At the HSE06-D3(BJ)//r²SCAN+rVV10 level, the reaction Si-H* + Ru(tmm)(CO)3 → Si-Ru(CO)3(tmm·H)* (Ru(tmm)(CO)3 = tricarbonyl(trimethylenemethane)ruthenium) on dimerized (100) face of Si<sub>0.5</sub>Ge<sub>0.5</sub> (2×1 reconstruction, every dimer atom singly H-terminated) (1.22 nm² supercell) (remark: not checked against measurements; one random arrangement of the alloy) shows a reaction energy with the products still adsorbed, referenced to the separated reactants of -1.04 eV. At the RPBE//rev-vdW-DF2 level, CH<sub>3</sub>CH(ads) → CH<sub>3</sub>(ads) + CH(ads) on Ru(0001) (remark: not checked against measurements) shows a reaction energy for separately adsorbed reactants and products of -0.27 eV. At the rev-vdW-DF2//r²SCAN+rVV10 level, the reaction WOCl4 → WOCl3* + Cl* at a full inhibitor layer of butanethiol (bound by BuSH → C4H9* + S* + ½ H2; 2.7 per nm²) on W(110) (clean surface) (1.48 nm² supercell) (remark: not checked against measurements; the inhibitors move aside, over an unknown barrier) shows a reaction energy with the products still adsorbed, referenced to the separated reactants of -2.12 eV. According to r²SCAN on r²SCAN+rVV10 geometries, the reaction Si-CH3 + HF → Si-F + CH4 of one molecule with one Si-CH3 bond in low-k organosilicate glass (SiCOH) with a 2:3 CH3:Si ratio (Si<sub>27</sub>C<sub>18</sub>O<sub>45</sub>H<sub>54</sub> supercell) (scissile bond of 1.83 Å chosen to give a low-energy transition structure, attacked Si center bearing 3 O and 1 C, departing C bearing 3 H and 1 Si, angled 109°, 110° and 113° from that bond) (remark: the same calculation in r2SCAN+rVV10 missed its lab check on reaction energies; the glass is a bond-switching model) has an energy change on reaction (starting from the free gas and the empty glass, by-product lost to the gas phase, negative if energetically favoured) of -1.70 eV. At the rev-vdW-DF2//r²SCAN+rVV10 level, the reaction AlMe2(OiPr) → C5H12AlO* + H* (by C-H scission; AlMe2(OiPr) = isopropoxodimethylaluminium) on Co(0001) (clean surface) (0.84 nm² supercell) (remark: not checked against measurements) shows an annealed-surface reaction energy, separated reactants to adsorbed products of -2.23 eV. According to rev-vdW-DF2, the surface dissociation step CH<sub>3</sub>CH* + * → CH<sub>3</sub>C* + H* on Al/Co-terminated CoAl(110) (remark: not checked against measurements) has a reaction energy for separately adsorbed reactants and products of -0.79 eV. According to r²SCAN+rVV10//rev-vdW-DF2, the reaction NH* + O* → OH* + N* on N-terminated ε-TaN(10-11) (remark: not checked against measurements) has a reaction energy for separately adsorbed reactants and products of 1.11 eV. At the optB88-vdW//rev-vdW-DF2 level, the reaction Ru(acac)2(CO)* → Ru(acac)(CO)* + acac* on Ru/Si-terminated CsCl-type RuSi(110) (acac: acetylacetonate) (remark: this method puts whole depositions too far uphill) shows a reaction energy for separately adsorbed reactants and products of -0.29 eV. At the rev-vdW-DF2 on r²SCAN+rVV10 geometries level, the reaction Si-F + HCl → Si-Cl + HF of one molecule with one Si-F bond in amorphous fluorinated silicon oxide (SiOF) with 7 at.% fluorine (simulation cell Si<sub>36</sub>F<sub>8</sub>O<sub>68</sub>) (for one representative 1.58 Å bond, attacked Si with Si–F 1.58 Å and Si–O 1.60, 1.60 and 1.62 Å, leaving F bonded to 1 Si) (remark: the same calculation in r2SCAN+rVV10 missed its lab check on reaction energies; the glass is a bond-switching model) shows an energy change on reaction (starting from the free gas and the empty glass, by-product lost to the gas phase, negative if energetically favoured) of 0.59 eV. According to rev-vdW-DF2, the reaction SiF2* → SiF* + F* on Si-terminated C54-TiSi2(111) (remark: not checked against measurements) has a reaction energy for separately adsorbed reactants and products of 0.42 eV. According to rev-vdW-DF2, the surface reaction SiH<sub>2</sub>CH<sub>2</sub>CHCH<sub>2</sub>(a) → CH<sub>2</sub>CHCH<sub>2</sub>(a) + SiH<sub>2</sub>(a) on Si-terminated MnP-structured RhSi(011) (axes b < a < c) (remark: not checked against measurements) has a reaction energy for separately adsorbed reactants and products of 0.09 eV. At the rev-vdW-DF2 level, the reaction Hdmap* → dmap* + H* on Ni/Si-terminated NiSi(111) (Hdmap: 1-dimethylamino-2-propanol, dmap: 1-dimethylamino-2-propoxide) (remark: not checked against measurements) shows a reaction energy for separately adsorbed reactants and products of -1.41 eV.